Simulation summary

With HSE06 hybrid DFT, we obtain for the vacancy-In pair (v$_{\mathrm{O}}$–In$_{\mathrm{Hf}}$) in monoclinic hafnium(IV) oxide (O site with 3 Hf ligands, mean bond length 2.08 Å, net spin moment 1 μB when the charge is 0 and 0 μB when it is -1) (remark: one charge is never the lowest (negative U); such values missed their lab check) a Franck–Condon shift d$_{FC}$ in charge state 0, from the geometry of charge state -1 of 1.47 eV and a Franck–Condon shift d$_{FC}$ in charge state -1, from the geometry of charge state 0 of 1.52 eV.

With DD-r2SCAN, we obtain for the Cl-vacancy pair (Cl$_{\mathrm{i}}$–v$_{\mathrm{Si}}$) in diamond cubic elemental silicon [Fd-3m, No. 227] (total magnetization (μB): 0 for q = +1, 1 for q = 0) (remark: may be a broken-symmetry spin state; such values missed their lab check) a Franck–Condon shift d$_{FC}$ in charge state +1, from the geometry of charge state 0 of 0.18 eV, a Huang–Rhys S of the final charge state +1 after a vertical transition at the geometry of charge state 0 of 9.9, an effective phonon energy ħΩ in charge state +1, along the +1/0 configuration coordinate of 18 meV, a Franck–Condon shift d$_{FC}$ in charge state 0, from the geometry of charge state +1 of 0.15 eV, a Huang–Rhys S of the final charge state 0 after a vertical transition at the geometry of charge state +1 of 8.0 and an effective phonon energy ħΩ in charge state 0, along the +1/0 configuration coordinate of 18 meV.